Q: What does r2SCAN+rVV10//rev-vdW-DF2 give for H adatom on Ir(111) precovered with 2.9 PF3 per nm² (simulation cell of 1.03 nm² in the surface plane) (remark: the same calculation in rev-vdW-DF2 missed its lab check on clean surfaces)?
A: The ΔE_form, H2(g) reference is -0.58 eV and the change in adsorption energy relative to the clean surface (positive = weaker binding) is 0.04 eV.

Q: What does RPBE//rev-vdW-DF2 give for CH2CHCH2 on nickel-terminated δ-Ni2Si(100) (axes b < a < c) with a pre-existing SiCl coverage of 5.7 per nm² (simulation cell of 1.05 nm² in the surface plane) (remark: the same calculation in rev-vdW-DF2 missed its lab check on clean surfaces; the layer rearranges into a higher form than its reference, and a lower one may exist)?
A: The formation energy (reference species: CH4(g), H2(g)) is 3.62 eV and the change in adsorption energy relative to the clean surface (positive = weaker binding) is 0.69 eV.

Q: What does rev-vdW-DF2 give for SiIN(CH3)2 on Si-terminated Mo5Si3(110) (remark: this method missed its lab check)?
A: The formation energy referenced to gas-phase CH4, NH3, SiH4, HI and H2 is -0.65 eV.

Q: What does RPBE//rev-vdW-DF2 give for the ruthenium adatom on Ru(10-15) with preadsorbed oxygen at an areal density of 13.3 O atoms/nm² (simulation cell of 1.35 nm² in the surface plane) (remark: the same calculation in rev-vdW-DF2 missed its lab check on clean surfaces; the layer rearranges into a higher form than its reference, and a lower one may exist; the search may have missed a lower arrangement of the layer)?
A: The formation energy referenced to solid Ru is 0.66 eV and the change in adsorption energy relative to the clean surface (positive = weaker binding) is 0.30 eV.

Task: estimate the hybrid DFT (HSE06) result for V_O in amorphous In-Al-O (In:Al = 2:1 at. ratio) (averaged over 3 sites with 3 In neighbours around the O site, E_F at the CBM, relative to ½O2) (remark: a learned potential made the glass; not checked against measurements).
Answer: energy of formation for charge state +2 2.81 eV

Task: estimate the HISS result for O interstitial close to the Si(001)/SiO2 interface (1.3 Å into the Si from interface 1, bonded to 2 Si at charge 0, Fermi level at the VBM of Si, against O2 molecules) (remark: one site in one model; the defect moves or rebonds away from this site; not checked against measurements).
Answer: formation energy for a defect charge of 0 -4.36 eV

Q: What does HSE06+D3(BJ) give for V_O near the a-Al2O3/1L-WSe2 interface (3-coordinate site (bonded to Al) in a-Al2O3, 4.9 Å away from interface 2, electron chemical potential at the single-layer WSe2 VBM, O2 molecules as reservoir) (remark: one site in one model; not checked against measurements)?
A: The formation energy for a defect charge of +1 is 5.28 eV and the formation energy for a defect charge of 0 is 5.87 eV.

Task: estimate the rev-vdW-DF2 result for AlH(N(CH3)3) on NiAl(100), Al termination (remark: this method missed its lab check).
Answer: formation energy referenced to solid Al and gas-phase CH4, NH3 and H2 0.74 eV

Q: What does hybrid DFT (HSE06) give for H interstitial near the interfaces of HfO2 on SiO2 on Si(001) (2.8 Å into the amorphous SiO2 from interface 3, the second interface of SiO2 with HfO2, bonded to 1 O at charge +1, bonded to 1 Hf at charge -1, Fermi level at the VBM of Si, against H2 molecules) (remark: one site in one model; not checked against measurements)?
A: The formation energy for a defect charge of +1 is -0.10 eV and the formation energy for a defect charge of -1 is 1.33 eV.

Task: estimate the rev-vdW-DF2 result for AlH(CH3) adsorbed on Al/Co-terminated CoAl(110) precovered with 6.6 CO per nm² (0.91 nm² cell) (remark: this method missed its lab check on clean surfaces).
Answer: ΔE_form with Al(s) and CH4(g) as reference states -1.02 eV and change in adsorption energy relative to the clean surface (positive = weaker binding) 0.53 eV

Q: What does HISS give for interstitial O in amorphous In2O3 (mean over sites, Fermi level at the conduction band minimum, against ½O2) (remark: a learned potential made the glass; not checked against measurements, and a related check on crystals missed)?
A: The energy of formation for charge state -2 is -1.23 eV.

Q: What does DD-PBE0 give for interstitial chlorine in amorphous gallium zinc oxide (Ga:Zn = 1:1) (site where it relaxes to chloride at q = -1, with Cl–Zn bonds of 2.34 and 2.34 Å, Fermi level at the CBM, referenced to ½Cl2) (remark: a learned potential made the glass; not checked against measurements; one site in one model)?
A: The energy of formation for charge state -1 is -1.74 eV.

Task: estimate the optB88-vdW//rev-vdW-DF2 result for SiH3 adsorbed on (CH3)3CN-precovered Mo(321) with 3.0 (CH3)3CN per nm² (simulation cell of 1.67 nm² in the surface plane) (remark: the same calculation in rev-vdW-DF2 missed its lab check on clean surfaces; the layer has a lower arrangement that the search missed; the search may have missed a lower arrangement of the layer).
Answer: formation energy (reference species: SiH4(g), H2(g)) -2.40 eV

Q: What does HISS give for Al_Ga near the a-Al2O3/a-InGaZnO4 interface (1.1 Å into the amorphous InGaZnO4 from interface 1, at a site bonded to 4 O, Fermi level at the VBM of amorphous InGaZnO4, against fcc Al and α-Ga) (remark: one site in one model; a hybrid's energy for a metal is a doubtful reference; not checked against measurements)?
A: The formation energy for a defect charge of +1 is -4.40 eV and the formation energy for a defect charge of 0 is -2.85 eV.

Q: What does rev-vdW-DF2 give for BH2 on the (111) face of rhodium precovered by N,N′-dimethylacetamidinate at 2.5 per nm² (1.57 nm² cell, Me-amd: N,N'-dimethylacetamidinate) (remark: this method missed its lab check on clean surfaces)?
A: The formation energy (reference species: BH3(g), H2(g)) is -2.30 eV.

Q: What does HISS give for interstitial O near the interface of SiO2 on Si0.75Ge0.25(001) strained to Si (2.4 Å into the amorphous SiO2 from interface 1, bonded to 2 Si at charge 0, bonded to 2 Si at charge -2, Fermi level at the VBM of Si0.75Ge0.25, against O2 molecules) (remark: one site in one model; its depth differs with its charge; not checked against measurements)?
A: The formation energy for a defect charge of -2 is 2.60 eV.

Task: estimate the HISS result for interstitial O near the interface of SiO2 on 4H-SiC(11-20) (7.4 Å into the 4H-SiC from interface 2, bonded to 1 C + 2 Si at charge +2, bonded to 4 Si at charge -2, Fermi level at the VBM of 4H-SiC, against O2 molecules) (remark: one site in one model; its depth differs with its charge; not checked against measurements).
Answer: formation energy for a defect charge of -2 6.82 eV

Task: estimate the optB88-vdW//rev-vdW-DF2 result for SiCl3 adsorbed on Si-terminated NiSi2(111) precovered with 13.0 Si per nm² (1.15 nm² cell) (remark: the same calculation in rev-vdW-DF2 missed its lab check on clean surfaces; the surface itself rearranges).
Answer: ΔE_f (vs. HCl(g), SiH4(g), H2(g)) -3.64 eV and change in adsorption energy relative to the clean surface (positive = weaker binding) -0.16 eV

Task: estimate the DFT (r2SCAN) result for V_O defect in the interface region of a-HfO2 on a-Al2O3 (a-Al2O3 side, 4.1 Å from interface 1, site with 3 Al nearest neighbors, Fermi level at the valence band maximum of a-HfO2, O2 molecule reference) (remark: one site in one model; not converged with the cell's size; not checked against measurements).
Answer: formation energy for a defect charge of +1 3.98 eV

Task: estimate the HSE06 (relaxed in HSE06) result for interstitial O in amorphous In-Ga-Zn oxide (In:Ga:Zn = 2:1:3) (at a site where it rests at charge 0 as a peroxide ion, with O bonded to Zn at 1.98 Å, Zn at 2.06 Å, Zn at 2.07 Å, and O bonded to Zn at 1.92 Å, In at 2.20 Å, Fermi level at the conduction band minimum, against ½O2) (remark: a learned potential made the glass; not checked against measurements, and a related check on crystals missed; one site in one model).
Answer: energy of formation for charge state 0 0.65 eV, energy of formation for charge state -1 0.19 eV and energy of formation for charge state -2 -1.02 eV

Q: What does r2SCAN+rVV10//rev-vdW-DF2 give for SiH2 on Si-terminated Mo3Si(110) with 14.8 preadsorbed Si atoms per nm² (simulation cell of 1.35 nm² in the surface plane) (remark: the same calculation in rev-vdW-DF2 missed its lab check on clean surfaces; the surface itself rearranges; an adsorbed state may be short-lived; the layer has a lower arrangement that the search missed)?
A: The formation energy (reference species: SiH4(g), H2(g)) is -0.59 eV and the change in adsorption energy relative to the clean surface (positive = weaker binding) is 0.45 eV.

Task: estimate the r2SCAN+rVV10//rev-vdW-DF2 result for Ir(CH2CHCH2)(CH2CHCH) on Al/Ir-terminated IrAl(110) with 5.9 preadsorbed AlCl per nm² (simulation cell of 1.02 nm² in the surface plane) (remark: the same calculation in rev-vdW-DF2 missed its lab check on clean surfaces; the layer rearranges into a higher form than its reference, and a lower one may exist; an adsorbed state may be short-lived).
Answer: formation energy E_f with respect to solid iridium and gaseous CH4 and H2 8.44 eV and change in adsorption energy relative to the clean surface (positive = weaker binding) 3.06 eV

Task: estimate the hybrid DFT (HSE06) result for the F_O defect in a-In-Zn-O (In/Zn = 1/2) (at an O site originally bonded to Zn at 1.93 Å, Zn at 2.07 Å, Zn at 2.07 Å, Zn at 2.15 Å, Zn at 2.16 Å, Fermi level at the conduction band minimum, against ½F2 and ½O2) (remark: a learned potential made the glass; not checked against measurements; one site in one model).
Answer: energy of formation for charge state +1 -1.31 eV

Task: estimate the HISS result for interstitial H near the interface of GeO2 on Ge(001) (1.9 Å into the amorphous GeO2 from interface 2, bonded to 1 O at charge +1, bonded to 1 Ge at charge -1, Fermi level at the VBM of Ge, against H2 molecules) (remark: one site in one model; not checked against measurements).
Answer: formation energy for a defect charge of +1 -0.37 eV